Formula  Symmetry  System  Theory  Remark  Result
wurtzite GaN  -  Ca at the Ga position (Ca_{Ga}), total spin moment of 1 μB in the 0 charge state and 0 μB in the -1 charge state  DFT (r2SCAN)  -  configuration coordinate displacement ΔQ for the 0/-1 transition 0.81 amu^½ Å; maximum ionic displacement between the 0 and -1 charge states 0.06 Å
monoclinic HfO2  #14  N-H pair (N_{O}–H_{i}), O site with 4 Hf ligands, mean bond length 2.20 Å, net spin moment 1 μB when the charge is -1 and 0 μB when it is -2, metastable geometry at charge -1  DFT (r2SCAN)  one charge is never the lowest (negative U); the pair isn't bound at some charges  configuration coordinate displacement ΔQ for the -1/-2 transition 3.62 amu^½ Å; maximum ionic displacement between the -1 and -2 charge states 0.51 Å
alpha-quartz O2Si  #154  S-vacancy pair (S_{O}–V_{O}), total spin moment of 0 μB in the 0 charge state and 1 μB in the -1 charge state  DD-r²SCAN  the same atoms are lower as another defect  configuration coordinate displacement ΔQ for the 0/-1 transition 4.65 amu^½ Å; maximum ionic displacement between the 0 and -1 charge states 0.43 Å
diamond cubic Si  Fd-3m  vacancy of Si next to interstitial Cl, net spin 0 μB at charge +1 and 1 μB at charge 0  DD-r²SCAN  may be a broken-symmetry spin state  configuration coordinate displacement ΔQ for the +1/0 transition 3.09 amu^½ Å; maximum ionic displacement between the +1 and 0 charge states 0.43 Å
beta-N4Si3  #176  interstitial Pt (Pt_{i}), total spin moment of 0 μB in the +2 charge state and 1 μB in the +1 charge state  HISS  the spin is unsure  configuration coordinate displacement ΔQ for the +2/+1 transition 1.69 amu^½ Å; maximum ionic displacement between the +2 and +1 charge states 0.19 Å
4H-SiC  P63mc  interstitial Si, net spin 1 μB at charge -1 and 0 μB at charge -2  HISS  one charge is never the lowest (negative U)  configuration coordinate displacement ΔQ for the -1/-2 transition 1.49 amu^½ Å; maximum ionic displacement between the -1 and -2 charge states 0.18 Å
zinc-blende GeSi  -  vacancy-F pair (V_{Ge}–F_{i}), ordered-alloy cell, N↑ − N↓ equivalent to 0 μB with defect charge +1 and 1 μB with defect charge 0  DFT (r2SCAN)  the same atoms are lower as another defect; one charge is never the lowest (negative U); one charge would lose its carrier to a band  configuration coordinate displacement ΔQ for the +1/0 transition 2.66 amu^½ Å; maximum ionic displacement between the +1 and 0 charge states 0.19 Å
extra O atom at an interstitial site near the amorphous Al2O3/amorphous InGaZn4O7 interface  -  0.6 Å from interface 2 on the amorphous InGaZn4O7 side, bonds to 1 In, 1 O, 1 Zn in charge state 0 and to 1 Al, 2 In, 1 Zn in charge state -2  hybrid DFT (HSE06)  one site in one model; a metastable level; the glass itself may hold the carrier; not converged with the cell's size; this method missed its lab check; includes rebonding  configuration coordinate displacement ΔQ for the 0/-1 transition 12.7 amu^½ Å